Relaxed structures from a DFT study of SiCl2OCH3 adsorbed on Si-terminated ZrSi2(021) (axes c < a < b)

They can include metastable forms and reference structures, such as a clean host or a free molecule. Learned potentials proposed many of the starting structures, and made any amorphous part.

A slab (CCl2H3OSi37Zr18), relaxed in rev-vdW-DF2 with the first 30 atoms held:
62
Lattice="9.9472 0 0 -3.7619 9.2084 0 0 0 27.5" pbc="T T F"
Si 2.498 0.55 6
Si 4.559 3.619 6
Si 6.621 6.689 6
Si 7.399 1.712 6.352
Si -0.487 4.781 6.352
Si 1.575 7.851 6.352
Zr 9.669 0.187 7.045
Zr 1.783 3.256 7.045
Zr 3.845 6.326 7.045
Zr 4.782 1.242 7.301
Zr 6.844 4.311 7.301
Zr -1.041 7.381 7.301
Si -0.833 2.787 7.993
Si 1.229 5.856 7.993
Si 3.291 8.926 7.993
Si 2.007 0.879 8.345
Si 4.068 3.949 8.345
Si 6.13 7.018 8.345
Si 5.917 2.707 9.291
Si -1.969 5.777 9.291
Si 0.093 8.846 9.291
Si 8.756 0.8 9.642
Si 0.871 3.869 9.642
Si 2.932 6.939 9.642
Zr 3.141 2.345 10.335
Zr 5.202 5.414 10.335
Zr -2.683 8.484 10.335
Zr 6.14 0.33 10.591
Zr 8.202 3.4 10.591
Zr 0.316 6.469 10.591
Si 0.505 1.878 11.271
Si 2.564 4.959 11.316
Si 4.638 8.03 11.271
Si 5.43 3.034 11.629
Si -2.466 6.126 11.652
Si -0.418 9.174 11.652
Si 7.241 1.818 12.589
Si -0.621 4.893 12.583
Si 1.421 7.934 12.583
Si 2.235 2.911 13.024
Si 4.336 6.039 13.024
Si -3.555 9.07 12.987
Zr 4.578 1.359 13.589
Zr 6.658 4.456 13.589
Zr -1.254 7.524 13.645
Zr -0.392 2.478 13.863
Zr 3.743 8.634 13.862
Zr 1.663 5.566 13.986
Si 4.026 3.977 14.328
Si 1.808 0.964 14.54
Si 5.977 7.171 14.539
Si 7.012 1.971 14.926
Si -0.913 5.007 14.906
Si 1.205 8.157 14.907
O 2.048 5.292 16.347
Si 3.448 4.373 16.518
H 0.285 5.895 17.248
C 1.356 5.869 17.484
H 1.731 6.889 17.648
Cl 2.963 2.731 17.686
Cl 4.767 5.481 17.669
H 1.529 5.248 18.374

A slab (CCl2H3OSi37Zr18), relaxed in rev-vdW-DF2 with the first 30 atoms held:
62
Lattice="9.9472 0 0 -3.7619 9.2084 0 0 0 27.5" pbc="T T F"
Si 2.498 0.55 6
Si 4.559 3.619 6
Si 6.621 6.689 6
Si 7.399 1.712 6.352
Si -0.487 4.781 6.352
Si 1.575 7.851 6.352
Zr 9.669 0.187 7.045
Zr 1.783 3.256 7.045
Zr 3.845 6.326 7.045
Zr 4.782 1.242 7.301
Zr 6.844 4.311 7.301
Zr -1.041 7.381 7.301
Si -0.833 2.787 7.993
Si 1.229 5.856 7.993
Si 3.291 8.926 7.993
Si 2.007 0.879 8.345
Si 4.068 3.949 8.345
Si 6.13 7.018 8.345
Si 5.917 2.707 9.291
Si -1.969 5.777 9.291
Si 0.093 8.846 9.291
Si 8.756 0.8 9.642
Si 0.871 3.869 9.642
Si 2.932 6.939 9.642
Zr 3.141 2.345 10.335
Zr 5.202 5.414 10.335
Zr -2.683 8.484 10.335
Zr 6.14 0.33 10.591
Zr 8.202 3.4 10.591
Zr 0.316 6.469 10.591
Si 0.513 1.886 11.272
Si 2.576 4.96 11.261
Si 4.621 8.019 11.257
Si 5.377 3.047 11.69
Si -2.492 6.118 11.655
Si -0.397 9.203 11.668
Si 7.213 1.83 12.581
Si -0.663 4.896 12.575
Si 1.405 7.973 12.596
Si 2.305 2.979 13.022
Si 4.324 6.034 12.96
Si -3.628 9.014 12.98
Zr 6.616 4.471 13.649
Zr -1.256 7.501 13.618
Zr 4.583 1.387 13.785
Zr -0.402 2.504 13.788
Zr 1.672 5.554 13.846
Zr 3.726 8.631 13.872
Si 1.826 0.946 14.276
Si 3.935 4.195 14.533
Si 5.924 7.114 14.545
Si 7.097 1.973 14.917
Si -0.853 5.016 14.912
Si 1.199 8.043 14.935
O 3.967 1.671 16.297
Si 2.353 1.236 16.489
H 5.399 2.846 17.221
C 4.841 1.922 17.425
H 5.532 1.074 17.536
Cl 1.441 2.721 17.617
Cl -1.485 8.736 17.666
H 4.249 2.047 18.343

A slab (CCl2H3OSi37Zr18), relaxed in rev-vdW-DF2 with the first 30 atoms held:
62
Lattice="9.9472 0 0 -3.7619 9.2084 0 0 0 27.5" pbc="T T F"
Si 2.498 0.55 6
Si 4.559 3.619 6
Si 6.621 6.689 6
Si 7.399 1.712 6.352
Si -0.487 4.781 6.352
Si 1.575 7.851 6.352
Zr 9.669 0.187 7.045
Zr 1.783 3.256 7.045
Zr 3.845 6.326 7.045
Zr 4.782 1.242 7.301
Zr 6.844 4.311 7.301
Zr -1.041 7.381 7.301
Si -0.833 2.787 7.993
Si 1.229 5.856 7.993
Si 3.291 8.926 7.993
Si 2.007 0.879 8.345
Si 4.068 3.949 8.345
Si 6.13 7.018 8.345
Si 5.917 2.707 9.291
Si -1.969 5.777 9.291
Si 0.093 8.846 9.291
Si 8.756 0.8 9.642
Si 0.871 3.869 9.642
Si 2.932 6.939 9.642
Zr 3.141 2.345 10.335
Zr 5.202 5.414 10.335
Zr -2.683 8.484 10.335
Zr 6.14 0.33 10.591
Zr 8.202 3.4 10.591
Zr 0.316 6.469 10.591
Si 0.513 1.887 11.273
Si 2.576 4.96 11.261
Si 4.621 8.019 11.257
Si 5.377 3.047 11.689
Si -2.493 6.119 11.655
Si -0.397 9.203 11.667
Si 7.212 1.83 12.582
Si -0.664 4.896 12.575
Si 1.404 7.974 12.597
Si 2.304 2.979 13.022
Si 4.323 6.034 12.959
Si -3.628 9.014 12.981
Zr 6.615 4.471 13.649
Zr -1.256 7.501 13.618
Zr 4.583 1.386 13.782
Zr -0.403 2.504 13.789
Zr 1.672 5.555 13.846
Zr 3.726 8.631 13.872
Si 1.825 0.947 14.277
Si 3.934 4.197 14.532
Si 5.924 7.114 14.544
Si 7.095 1.973 14.918
Si -0.853 5.016 14.912
Si 1.198 8.043 14.936
O 3.964 1.668 16.301
Si 2.351 1.235 16.491
H 5.394 2.848 17.223
C 4.838 1.923 17.428
H 5.531 1.077 17.538
Cl 1.442 2.717 17.625
Cl -1.492 8.73 17.662
H 4.246 2.048 18.346

A slab (CCl2H3OSi37Zr18), relaxed in rev-vdW-DF2 with the first 30 atoms held:
62
Lattice="9.9472 0 0 -3.7619 9.2084 0 0 0 27.5" pbc="T T F"
Si 2.498 0.55 6
Si 4.559 3.619 6
Si 6.621 6.689 6
Si 7.399 1.712 6.352
Si -0.487 4.781 6.352
Si 1.575 7.851 6.352
Zr 9.669 0.187 7.045
Zr 1.783 3.256 7.045
Zr 3.845 6.326 7.045
Zr 4.782 1.242 7.301
Zr 6.844 4.311 7.301
Zr -1.041 7.381 7.301
Si -0.833 2.787 7.993
Si 1.229 5.856 7.993
Si 3.291 8.926 7.993
Si 2.007 0.879 8.345
Si 4.068 3.949 8.345
Si 6.13 7.018 8.345
Si 5.917 2.707 9.291
Si -1.969 5.777 9.291
Si 0.093 8.846 9.291
Si 8.756 0.8 9.642
Si 0.871 3.869 9.642
Si 2.932 6.939 9.642
Zr 3.141 2.345 10.335
Zr 5.202 5.414 10.335
Zr -2.683 8.484 10.335
Zr 6.14 0.33 10.591
Zr 8.202 3.4 10.591
Zr 0.316 6.469 10.591
Si 0.505 1.887 11.311
Si 2.575 4.96 11.274
Si 4.627 8.016 11.272
Si -0.396 9.178 11.633
Si 5.415 3.056 11.655
Si -2.483 6.106 11.652
Si 7.254 1.825 12.583
Si -0.645 4.872 12.579
Si 1.416 7.96 12.59
Si 2.28 2.969 13.035
Si 4.332 6.003 12.993
Si -3.588 9.046 13.021
Zr 4.595 1.388 13.603
Zr 6.628 4.455 13.648
Zr -1.245 7.499 13.589
Zr -0.4 2.499 13.928
Zr 1.677 5.565 13.864
Zr 3.733 8.624 13.867
Si 1.93 0.907 14.347
Si 3.911 4.109 14.549
Si 5.935 7.113 14.546
Si 6.998 1.946 14.911
Si -0.857 5.072 14.904
Si 1.189 8.111 14.925
Si 1.569 1.045 16.63
Cl -0.067 2.363 16.858
H -1.61 7.198 17.058
O -2.691 8.943 17.463
Cl 3.193 1.883 17.619
C -1.887 7.844 17.908
H -0.974 8.201 18.409
H -2.493 7.264 18.615

A slab (CCl2H3OSi37Zr18), relaxed in rev-vdW-DF2 with the first 30 atoms held:
62
Lattice="9.9472 0 0 -3.7619 9.2084 0 0 0 27.5" pbc="T T F"
Si 2.498 0.55 6
Si 4.559 3.619 6
Si 6.621 6.689 6
Si 7.399 1.712 6.352
Si -0.487 4.781 6.352
Si 1.575 7.851 6.352
Zr 9.669 0.187 7.045
Zr 1.783 3.256 7.045
Zr 3.845 6.326 7.045
Zr 4.782 1.242 7.301
Zr 6.844 4.311 7.301
Zr -1.041 7.381 7.301
Si -0.833 2.787 7.993
Si 1.229 5.856 7.993
Si 3.291 8.926 7.993
Si 2.007 0.879 8.345
Si 4.068 3.949 8.345
Si 6.13 7.018 8.345
Si 5.917 2.707 9.291
Si -1.969 5.777 9.291
Si 0.093 8.846 9.291
Si 8.756 0.8 9.642
Si 0.871 3.869 9.642
Si 2.932 6.939 9.642
Zr 3.141 2.345 10.335
Zr 5.202 5.414 10.335
Zr -2.683 8.484 10.335
Zr 6.14 0.33 10.591
Zr 8.202 3.4 10.591
Zr 0.316 6.469 10.591
Si 0.503 1.878 11.271
Si 2.566 4.958 11.309
Si 4.638 8.031 11.271
Si 5.427 3.037 11.633
Si -2.47 6.127 11.655
Si -0.42 9.175 11.653
Si 7.239 1.82 12.59
Si -0.633 4.894 12.583
Si 1.416 7.94 12.582
Si 2.228 2.899 13.022
Si 4.345 6.043 13.028
Si -3.554 9.075 12.99
Zr 4.577 1.356 13.595
Zr 6.658 4.454 13.6
Zr -1.257 7.526 13.652
Zr -0.393 2.484 13.866
Zr 1.66 5.565 13.923
Zr 3.738 8.633 13.864
Si 4 3.985 14.311
Si 5.975 7.186 14.549
Si 1.806 0.97 14.552
Si 7.009 1.97 14.926
Si -0.892 5.014 14.912
Si 1.208 8.135 14.91
Si 3.796 4.303 16.578
Cl 1.963 5.35 16.879
O 5.011 5.242 17.124
Cl 3.632 2.614 17.773
C 5.165 5.827 18.423
H 6.088 6.419 18.403
H 4.315 6.488 18.651
H 5.244 5.044 19.192
